Computed values

Q: What does SCAN+rVV10 give for a neutral Ti-on-Al antisite defect (TiAl) in Ti2AlO (space group #194) (32-atom cell)?
A: The density of states within about 0.4 eV of the Fermi level is 0.537 states/eV per atom.

Q: What does HSE06 give for PbPdO2 (space group #74)?
A: The density of states within about 0.4 eV of the Fermi level is 0.003 states/eV per atom.

Task: estimate the HSE06 result for Pt9Ge5As (space group #63) (far pair).
Answer: density of states within about 0.4 eV of the Fermi level 0.296 states/eV per atom

Q: What does r²SCAN+rVV10 give for an Ir-for-Si substitution (IrSi) in Fe3Si (space group #225) (1 in 8)?
A: The density of states within about 0.4 eV of the Fermi level is 0.726 states/eV per atom, the spin polarisation near the Fermi level is -41.76 %, the net spin moment of the cell is 55.25 μB and the largest spin moment on one atom is 2.686 μB.

Task: estimate the r2SCAN result for La2IrRu2Ni (space group #12).
Answer: density of states within about 0.4 eV of the Fermi level 0.782 states/eV per atom and energy of mixing from La2Ru3Ni and La2Ir3Ni in the R-3m structure -3.823 meV/atom

Q: What does OFR2 give for VPt3 (space group Pmmn)?
A: The density of states within about 0.4 eV of the Fermi level is 0.880 states/eV per atom.

Task: estimate the HISS result for a Pd-for-Mo substitution (PdMo) in MoP2 (space group #36) (1 in 12).
Answer: density of states within about 0.4 eV of the Fermi level 0.116 states/eV per atom

Task: estimate the vdW-DF-C09 result for SrInN (space group P4/nmm).
Answer: density of states within about 0.4 eV of the Fermi level 0.166 states/eV per atom

Task: estimate the PBEsol result for a neutral Ge vacancy (VGe) in PdNi3GeSi3 (space group #6) (32-atom cell).
Answer: density of states within about 0.4 eV of the Fermi level 0.305 states/eV per atom

Task: estimate the MS-B86bl result for an Au-for-Pd substitution (AuPd) in HfPdCuIn (space group #216) (1 in 8).
Answer: density of states within about 0.4 eV of the Fermi level 0.353 states/eV per atom

Q: What does HSE06 give for a neutral Sn vacancy (VSn) (next to 4 Au and 2 Cu) in Au2Cu3InSn6 (space group #8) (36-atom cell)?
A: The density of states within about 0.4 eV of the Fermi level is 0.303 states/eV per atom.

Task: estimate the r²SCAN+rVV10 result for Ag12Al5Ga (space group P-62m).
Answer: density of states within about 0.4 eV of the Fermi level 0.257 states/eV per atom and energy of mixing from Ag2Al and Ag2Ga in the P-62m structure 1.073 meV/atom

Task: estimate the HSE06 result for Co8SiGe3 (space group Pm) (remark: doubtful: the cells may be in different spin or electronic states, so their differences needn't come from the stated change).
Answer: density of states within about 0.4 eV of the Fermi level 0.234 states/eV per atom, spin polarisation near the Fermi level 4.36 % and largest spin moment on one atom 1.642 μB

Q: What does mBEEF give for Nb6WRh (space group Pm-3)?
A: The density of states within about 0.4 eV of the Fermi level is 0.966 states/eV per atom.

Task: estimate the r2SCAN result for a Zn-for-Ni substitution (ZnNi) in L12 Ni3Al (1 in 24).
Answer: density of states within about 0.4 eV of the Fermi level 0.610 states/eV per atom, spin polarisation near the Fermi level -45.56 %, net spin moment of the cell 5.552 μB and largest spin moment on one atom 0.389 μB

Task: estimate the WC result for Fe5Co6Si (space group #71).
Answer: density of states within about 0.4 eV of the Fermi level 0.836 states/eV per atom, spin polarisation near the Fermi level -58.21 % and largest spin moment on one atom 2.879 μB

Task: estimate the PBEsol result for a neutral Pt-on-Co antisite in CoPt2Ni2 (space group I4mm) (25-atom cell).
Answer: density of states within about 0.4 eV of the Fermi level 1.339 states/eV per atom, spin polarisation near the Fermi level -42.39 %, net spin moment of the cell 17.32 μB and largest spin moment on one atom 1.877 μB

Q: What does WC give for a P-for-Ge substitution (PGe) in Y4SiGeS2 (space group #119) (1 in 4)?
A: The density of states within about 0.4 eV of the Fermi level is 0.211 states/eV per atom.

Q: What does r2SCAN give for Sc2IrNi3 (space group R-3m)?
A: The density of states within about 0.4 eV of the Fermi level is 0.831 states/eV per atom.

Task: estimate the PBEsol result for a neutral Ge vacancy (VGe) (3-fold site) in Ca3Pt2Rh2Ge4 (space group #71) (33-atom cell).
Answer: density of states within about 0.4 eV of the Fermi level 0.419 states/eV per atom

Q: What does PBEsol give for RuPtAgAl (space group #216)?
A: The density of states within about 0.4 eV of the Fermi level is 0.883 states/eV per atom.

Task: estimate the optB88-vdW result for Hf5CuZn4 (space group #123).
Answer: density of states within about 0.4 eV of the Fermi level 0.671 states/eV per atom

Q: What does PBEsol give for Rh2Au3Zn4 (space group #164)?
A: The density of states within about 0.4 eV of the Fermi level is 0.270 states/eV per atom.

Q: What does N12 give for a neutral Co vacancy (site 1 of 2) in IrRhCoAl3 (space group Pmm2) (48-atom cell)?
A: The density of states within about 0.4 eV of the Fermi level is 0.327 states/eV per atom and the largest spin moment on one atom is 0.005 μB.

Task: estimate the r2SCAN result for a Sc-for-La substitution (ScLa) in CaLaFe2O6 (space group #31) (1 in 4).
Answer: density of states within about 0.4 eV of the Fermi level 0.220 states/eV per atom, spin polarisation near the Fermi level 7.05 %, net spin moment of the cell 35.51 μB and largest spin moment on one atom 3.707 μB

Q: What does PBEsol give for a Mo-for-Hf substitution (MoHf) in Hf2NiAl3 (space group #194) (1 in 12)?
A: The density of states within about 0.4 eV of the Fermi level is 0.777 states/eV per atom.

Task: estimate the MS-B86bl result for TaIr4Al5 (space group P4/mmm).
Answer: density of states within about 0.4 eV of the Fermi level 0.264 states/eV per atom

Q: What does TASK give for Zr5Ir3 (space group #193)?
A: The density of states within about 0.4 eV of the Fermi level is 0.756 states/eV per atom.

Task: estimate the PBEsol result for a Re-for-Ni substitution (ReNi) in NiSi2 (space group #225) (1 in 8).
Answer: density of states within about 0.4 eV of the Fermi level 0.284 states/eV per atom

Task: estimate the rev-vdW-DF2 result for MgCdPt4Ga2 (space group #65).
Answer: density of states within about 0.4 eV of the Fermi level 0.289 states/eV per atom

Q: What does r2SCAN give for a La-for-Ba substitution (LaBa) in BaAg2Sb2 (space group #67) (1 in 6)?
A: The density of states within about 0.4 eV of the Fermi level is 0.260 states/eV per atom.

Task: estimate the SG4 result for a neutral Ge vacancy (site 6 of 8) in TaNb2MoGe8 (space group Pm) (24-atom cell).
Answer: density of states within about 0.4 eV of the Fermi level 0.548 states/eV per atom